Computed values

Formula	Symmetry	Case	Theory	Result
monoclinic Ba2TiO4	-	-	GGA-PBEsol	calculated widest band gap in the vicinity of the Fermi level 4.240 eV; calculated gap between the highest occupied and lowest unoccupied levels 4.240 eV
ZrRuAl	P31m	neutral Zr-on-Al antisite, 27-atom cell	rev-vdW-DF2	density of states within about 0.4 eV of the Fermi energy 0.665 states/eV per atom